DFT results

initially bare 4H-SiC(11-20), after adsorbing 3.7 O per nm², 1.07 nm² cell
functional: r²SCAN+rVV10
remark: a lower structure may exist; a rebuilt layer, which a real surface needn't reach; this method missed its lab check on level shifts
shift of the vacuum level from the unmodified surface, relative to the potential deep in the slab: 0.09 eV

hydroxylated α-Al2O3(1-102), with 4.1 terminal OH and 4.1 bridging OH per nm², after replacing 5.8 OH per nm² by Br, surface area of 1.22 nm² per cell
functional: RPBE//r²SCAN+rVV10
remark: a rebuilt layer, which a real surface needn't reach; the starting surface has a lower form
shift of the vacuum level from the unmodified surface, relative to the potential deep in the slab: 2.08 eV

structurally rearranged, initially clean (001) face of monoclinic ZrO2 with 5.6 oxygen atoms per square nanometer each replaced by 2 F, surface area of 1.07 nm² per cell
functional: rev-vdW-DF2//r²SCAN+rVV10
shift of the vacuum level from the unmodified surface, relative to the potential deep in the slab: 0.75 eV

initially bare Si(111), with adatoms and rest atoms (2×2), after adsorbing 10.4 F per nm², 1.53 nm² cell
functional: r²SCAN+rVV10
remark: a rebuilt layer, which a real surface needn't reach; this method missed its lab check on level shifts
shift of the vacuum level from the unmodified surface, relative to the potential deep in the slab: 1.52 eV

originally pristine β-phase Si3N4(10-10) surface that has adsorbed 6.8 HBr per square nanometer, surface area of 1.32 nm² per cell
functional: RPBE//r²SCAN+rVV10
remark: a rebuilt layer, which a real surface needn't reach
shift of the vacuum level from the unmodified surface, relative to the potential deep in the slab: -0.40 eV

GaN(0001), with three F for every four top Ga atoms, after replacing 5.7 N per nm² by 3 F each, 1.05 nm² cell
functional: HSE06//r²SCAN+rVV10
remark: a rebuilt layer, which a real surface needn't reach; the polar slab has an unscreened field
shift of the vacuum level from the unmodified surface, relative to the potential deep in the slab: 0.81 eV

initially bare GaAs(110), after adsorbing 8.9 HCl per nm², 1.35 nm² cell
functional: rev-vdW-DF2//r²SCAN+rVV10
remark: a rebuilt layer, which a real surface needn't reach; r2SCAN+rVV10 missed its lab check on level shifts
shift of the vacuum level from the unmodified surface, relative to the potential deep in the slab: 0.39 eV

Ge(100)-(2×1), with one OH and one H on each dimer, and every OH on the same side of the row, after replacing 3.1 OH per nm² by F, 1.28 nm² cell
functional: RPBE//r²SCAN+rVV10
remark: r2SCAN+rVV10 missed its lab check on level shifts
shift of the vacuum level from the unmodified surface, relative to the potential deep in the slab: 0.98 eV

initially unpassivated InP(110) with oxygen adsorbed to an areal density of 16.3 atoms/nm², surface area of 1.47 nm² per cell
functional: rev-vdW-DF2//r²SCAN+rVV10
remark: a rebuilt layer, which a real surface needn't reach; r2SCAN+rVV10 missed its lab check on level shifts
shift of the vacuum level from the unmodified surface, relative to the potential deep in the slab: 1.30 eV

bixbyite Y2O3(111) with 9.3 O nm⁻² substituted by S, starting from the clean surface, surface area of 1.94 nm² per cell
functional: HSE06//r²SCAN+rVV10
remark: a rebuilt layer, which a real surface needn't reach
shift of the vacuum level from the unmodified surface, relative to the potential deep in the slab: 1.58 eV

initially unpassivated AlN(10-10) with chlorine adsorbed to an areal density of 2.2 atoms/nm², surface area of 0.93 nm² per cell
functional: RPBE//r²SCAN+rVV10
shift of the vacuum level from the unmodified surface, relative to the potential deep in the slab: 1.16 eV

a rearranged form of amorphous Ta2O5 with OH, after adsorbing 1.6 HCl per nm², 1.27 nm² cell
functional: r²SCAN+rVV10
remark: one patch of a glass that a learned potential made; the starting surface has a lower form
shift of the vacuum level from the unmodified surface, relative to the potential deep in the slab: 0.78 eV

(101) face of fluorinated anatase TiO2 (terminal F: 5.2 per nm², bridging F: 5.2 per nm²) after 0.9 O per nm² were each replaced by 2 F atoms, surface area of 1.16 nm² per cell
functional: RPBE//r²SCAN+rVV10
remark: a rebuilt layer, which a real surface needn't reach
shift of the vacuum level from the unmodified surface, relative to the potential deep in the slab: -0.25 eV